DFT results

GFN1-xTB (tight binding) run on Ge7Si3 (space group R3m) finished: G_VRH = 37.19 GPa, Young's modulus (Voigt–Reuss–Hill average) = 95.42 GPa, single-crystal elastic constant C11 = 127.9 GPa, single-crystal elastic constant C12 = 49.07 GPa, single-crystal elastic constant C13 = 43.23 GPa
SevenNet-l3i5 (machine-learned potential) run on ZrTiTa10 (space group C2/m) finished: G_VRH = 17.32 GPa, Young's modulus (Voigt–Reuss–Hill average) = 50.28 GPa, maximum zone-centre vibrational frequency of the computational cell = 199.6 1/cm, ΔH_mix relative to TiTa₅ (Cmmm) and ZrTa₅ (Cmmm) = 1.913 meV atom⁻¹, VRH Poisson's ratio = 0.452, vL (polycrystal) = 3.671 km/s
DFT (LDA) run on PoCl (space group C2/m) (remark: doubtful: it relaxed to a cell whose proportions differ from the given one's by over 8%) finished: G_VRH = 13.69 GPa, Young's modulus (Voigt–Reuss–Hill average) = 34.82 GPa, VRH Poisson's ratio = 0.272
Stillinger-Weber (force field) run on CdZn₃S₃Te (space group P3m1) finished: G_VRH = 37.73 GPa, Young's modulus (Voigt–Reuss–Hill average) = 99.63 GPa, single-crystal elastic constant C11 = 165.6 GPa, single-crystal elastic constant C12 = 76.25 GPa, single-crystal elastic constant C13 = 57.19 GPa, single-crystal elastic constant C33 = 129.5 GPa
DFT (PBEsol) run on Hg₄SSeTe₂ (space group I4̄2m) finished: G_VRH = 13.04 GPa, Young's modulus (Voigt–Reuss–Hill average) = 35.86 GPa, single-crystal elastic constant C11 = 58.56 GPa, single-crystal elastic constant C12 = 42.93 GPa, single-crystal elastic constant C13 = 42.36 GPa, single-crystal elastic constant C33 = 58.07 GPa
PET-OMAD-S+D3(BJ) (machine-learned potential) run on ordered AlP₀.₂Sb₀.₈ (space group R3m) finished: G_VRH = 28.60 GPa, Young's modulus (Voigt–Reuss–Hill average) = 73.87 GPa, single-crystal elastic constant C11 = 101.3 GPa, single-crystal elastic constant C12 = 38.91 GPa, single-crystal elastic constant C13 = 34.49 GPa, single-crystal elastic constant C33 = 113.8 GPa
MACE-MPA-0 (machine-learned potential) run on Ta₄NbMo (space group Amm2) finished: G_VRH = 41.97 GPa, Young's modulus (Voigt–Reuss–Hill average) = 118.0 GPa, maximum zone-centre vibrational frequency of the computational cell = 194.6 1/cm, ΔH_mix relative to Nb₅Mo (Cmmm) and Ta₅Mo (Cmmm) = -12.32 meV atom⁻¹, VRH Poisson's ratio = 0.406, vL (polycrystal) = 4.320 km/s
DFT (PBEsol) run on Cd₂In₃AlO₈ (space group R3̄m) finished: G_VRH = 51.77 GPa, Young's modulus (Voigt–Reuss–Hill average) = 138.9 GPa, single-crystal elastic constant C11 = 234.8 GPa, single-crystal elastic constant C12 = 123.3 GPa, single-crystal elastic constant C13 = 96.16 GPa
PET-OMAD-S+D3(BJ) (machine-learned potential) run on GeGaAsSe (space group P3m1) finished: G_VRH = 27.66 GPa, Young's modulus (Voigt–Reuss–Hill average) = 68.03 GPa, single-crystal elastic constant C11 = 108.2 GPa, single-crystal elastic constant C12 = 27.21 GPa, single-crystal elastic constant C13 = 21.20 GPa, single-crystal elastic constant C33 = 49.73 GPa
PET-MAD-S 1.6 (machine-learned potential) run on Ta₃AsP₂ (space group Fdd2) finished: G_VRH = 101.9 GPa, Young's modulus (Voigt–Reuss–Hill average) = 255.3 GPa, maximum zone-centre vibrational frequency of the computational cell = 393.1 1/cm, VRH Poisson's ratio = 0.253, vL (polycrystal) = 5.158 km/s, transverse elastic wave velocity in the polycrystal = 2.965 km/s
MACE-MPA-0 (machine-learned potential) run on TaWNi (space group Ima2) finished: G_VRH = 74.81 GPa, Young's modulus (Voigt–Reuss–Hill average) = 204.8 GPa, maximum zone-centre vibrational frequency of the computational cell = 251.5 1/cm, ΔH_mix relative to W₂Ni (I4/mcm) and Ta₂Ni (I4/mcm) = -34.25 meV atom⁻¹, VRH Poisson's ratio = 0.369, vL (polycrystal) = 4.778 km/s
PET-MAD-S 1.6 (machine-learned potential) run on BaY₂O₄ (space group Cmcm) finished: G_VRH = 58.99 GPa, Young's modulus (Voigt–Reuss–Hill average) = 151.1 GPa, VRH Poisson's ratio = 0.281, vL (polycrystal) = 5.841 km/s, transverse elastic wave velocity in the polycrystal = 3.226 km/s, elastic-constant Debye temperature TD = 425.9 K; vs experiment: BaY2O4 (orthorhombic, Pnma): Young's modulus = 108 GPa
PET-MAD-S 1.6 (machine-learned potential) run on Mg₆S₂Te₃Se (space group Cm) finished: G_VRH = 16.55 GPa, Young's modulus (Voigt–Reuss–Hill average) = 44.00 GPa, VRH Poisson's ratio = 0.330, vL (polycrystal) = 4.466 km/s, transverse elastic wave velocity in the polycrystal = 2.251 km/s, elastic-constant Debye temperature TD = 246.1 K
MACE-MPA-0 (machine-learned potential) run on CsNa₂P (space group R3m) finished: G_VRH = 10.53 GPa, Young's modulus (Voigt–Reuss–Hill average) = 26.11 GPa, single-crystal elastic constant C11 = 43.97 GPa, single-crystal elastic constant C12 = 9.57 GPa, single-crystal elastic constant C13 = 4.16 GPa, single-crystal elastic constant C33 = 30.23 GPa
PET-OMat-S (machine-learned potential) run on Ca₃EuSn₈ (space group P3̄m1) finished: G_VRH = 14.55 GPa, Young's modulus (Voigt–Reuss–Hill average) = 38.41 GPa, single-crystal elastic constant C11 = 63.77 GPa, single-crystal elastic constant C12 = 29.24 GPa, single-crystal elastic constant C13 = 27.78 GPa, single-crystal elastic constant C33 = 36.65 GPa
HSE06+D3(BJ) run on SiGe₃S₄Se₄ (space group P1) finished: G_VRH = 10.31 GPa, Young's modulus (Voigt–Reuss–Hill average) = 26.06 GPa, maximum zone-centre vibrational frequency of the computational cell = 546.2 1/cm, ΔH_mix relative to SiSSe (P21/c) and GeSSe (P21/c) = 0.600 meV atom⁻¹, VRH Poisson's ratio = 0.264
MACE-MPA-0 (machine-learned potential) run on BaSrCa2P2O (space group I4mm) finished: G_VRH = 33.00 GPa, Young's modulus (Voigt–Reuss–Hill average) = 82.35 GPa, single-crystal elastic constant C11 = 101.9 GPa, single-crystal elastic constant C12 = 34.39 GPa, single-crystal elastic constant C13 = 27.79 GPa, single-crystal elastic constant C33 = 105.6 GPa
DFT (LDA) run on InGa3P2Sb2 (space group R3m) finished: G_VRH = 34.79 GPa, Young's modulus (Voigt–Reuss–Hill average) = 88.12 GPa, single-crystal elastic constant C11 = 112.2 GPa, single-crystal elastic constant C12 = 37.66 GPa, single-crystal elastic constant C13 = 32.81 GPa, single-crystal elastic constant C33 = 136.4 GPa
PET-OMAD-S (machine-learned potential) run on Mg₄GeSe₄S (space group Cm) finished: G_VRH = 41.53 GPa, Young's modulus (Voigt–Reuss–Hill average) = 102.7 GPa, maximum zone-centre vibrational frequency of the computational cell = 246.4 1/cm, ΔH_mix relative to Mg₄GeS₅ (I4) and Mg₄GeSe₅ (I4) = 5.602 meV atom⁻¹, VRH Poisson's ratio = 0.236, vL (polycrystal) = 5.287 km/s
PET-OMAD-S (machine-learned potential) run on GaAl3PSb3 (space group Pm) finished: G_VRH = 29.80 GPa, Young's modulus (Voigt–Reuss–Hill average) = 75.91 GPa, VRH Poisson's ratio = 0.274, empirically estimated Vickers hardness = 4.500 GPa, vL (polycrystal) = 4.725 km/s, transverse elastic wave velocity in the polycrystal = 2.637 km/s
PET-OMat-S (machine-learned potential) run on Ba2AuSb (space group P4/mmm) finished: G_VRH = 13.98 GPa, Young's modulus (Voigt–Reuss–Hill average) = 36.22 GPa, E − E(Fm3̄m) = 81.13 meV atom⁻¹, VRH Poisson's ratio = 0.295, vL (polycrystal) = 2.665 km/s, transverse elastic wave velocity in the polycrystal = 1.436 km/s
vdW-DF-cx run on Ba₂PdH₄ (space group I4/mmm) finished: G_VRH = 13.96 GPa, Young's modulus (Voigt–Reuss–Hill average) = 36.82 GPa, single-crystal elastic constant C11 = 69.41 GPa, single-crystal elastic constant C12 = 17.98 GPa, single-crystal elastic constant C13 = 20.19 GPa
PET-OMAD-S (machine-learned potential) run on Sn₅Si₇ (space group P3m1) finished: G_VRH = 24.46 GPa, Young's modulus (Voigt–Reuss–Hill average) = 64.58 GPa, single-crystal elastic constant C11 = 96.48 GPa, single-crystal elastic constant C12 = 39.34 GPa, single-crystal elastic constant C13 = 38.80 GPa, single-crystal elastic constant C33 = 112.9 GPa
DFT (PBEsol) run on TaRh₂Al₃ (space group P4mm) finished: G_VRH = 73.74 GPa, Young's modulus (Voigt–Reuss–Hill average) = 194.7 GPa, single-crystal elastic constant C11 = 242.5 GPa, single-crystal elastic constant C12 = 166.1 GPa, single-crystal elastic constant C13 = 151.4 GPa, single-crystal elastic constant C33 = 208.0 GPa
DFT (r2SCAN) run on ZrSn₃O₈ (space group Immm) finished: G_VRH = 97.44 GPa, Young's modulus (Voigt–Reuss–Hill average) = 252.8 GPa, maximum zone-centre vibrational frequency of the computational cell = 773.9 1/cm, ΔH_mix relative to SnO₂ (P42/mnm) and ZrO₂ (P42/mnm) = 20.80 meV atom⁻¹, VRH Poisson's ratio = 0.297, vL (polycrystal) = 7.244 km/s
PET-OMat-S (machine-learned potential) run on BiGaSeO₆ (space group P312) finished: G_VRH = 65.53 GPa, Young's modulus (Voigt–Reuss–Hill average) = 170.0 GPa, single-crystal elastic constant C11 = 258.3 GPa, single-crystal elastic constant C12 = 117.9 GPa, single-crystal elastic constant C13 = 84.51 GPa, single-crystal elastic constant C33 = 190.8 GPa
SevenNet-l3i5 (machine-learned potential) run on MgCu₅ (space group P6̄2m) finished: G_VRH = 33.38 GPa, Young's modulus (Voigt–Reuss–Hill average) = 91.10 GPa, single-crystal elastic constant C11 = 136.7 GPa, single-crystal elastic constant C12 = 89.60 GPa, single-crystal elastic constant C13 = 91.90 GPa, single-crystal elastic constant C33 = 212.0 GPa
PET-MAD-S 1.6 (machine-learned potential) run on Ir₇Zn (space group Fm3̄m) finished: G_VRH = 154.8 GPa, Young's modulus (Voigt–Reuss–Hill average) = 390.1 GPa, single-crystal elastic constant C11 = 422.1 GPa, single-crystal elastic constant C12 = 196.0 GPa, single-crystal elastic constant C44 = 191.0 GPa, VRH Poisson's ratio = 0.260
MACE-MPA-0 (machine-learned potential) run on MgYNO (space group P4/mmm) finished: G_VRH = 114.3 GPa, Young's modulus (Voigt–Reuss–Hill average) = 275.5 GPa, single-crystal elastic constant C11 = 284.8 GPa, single-crystal elastic constant C12 = 49.86 GPa, single-crystal elastic constant C13 = 91.75 GPa, single-crystal elastic constant C33 = 394.1 GPa
PET-OMat-S (machine-learned potential) run on V₆InSb (space group Pm3̄) finished: G_VRH = 27.33 GPa, Young's modulus (Voigt–Reuss–Hill average) = 77.20 GPa, single-crystal elastic constant C11 = 196.7 GPa, single-crystal elastic constant C12 = 121.4 GPa, single-crystal elastic constant C44 = 22.02 GPa, VRH Poisson's ratio = 0.412
rVV10 run on Li₂TeSeO₆F₂ (space group Cm) finished: G_VRH = 9.84 GPa, Young's modulus (Voigt–Reuss–Hill average) = 25.28 GPa, maximum zone-centre vibrational frequency of the computational cell = 912.5 1/cm, ΔH_mix relative to LiSeO₃F (C2/m) and LiTeO₃F (C2/m) = 3.333 meV atom⁻¹, VRH Poisson's ratio = 0.285
PET-MAD-S 1.6 (machine-learned potential) run on Tl₃BiSe₄ (space group I4/mmm) finished: G_VRH = 14.79 GPa, Young's modulus (Voigt–Reuss–Hill average) = 39.51 GPa, single-crystal elastic constant C11 = 74.79 GPa, single-crystal elastic constant C12 = 38.43 GPa, single-crystal elastic constant C13 = 19.99 GPa, single-crystal elastic constant C33 = 60.55 GPa